| Formula | Symmetry | Method | Stiffness matrix element C44 [GPa] | Poisson's ratio (Hill) | Polycrystalline longitudinal sound velocity [km s⁻¹] | Transverse acoustic velocity vT in polycrystalline form [km s⁻¹] | θD^el [K] |
|---|---|---|---|---|---|---|---|
| VRh | P4/mmm | MACE-MPA-0 (machine-learned potential) | 93.15 | 0.318 | 5.995 | 3.098 | 431.6 |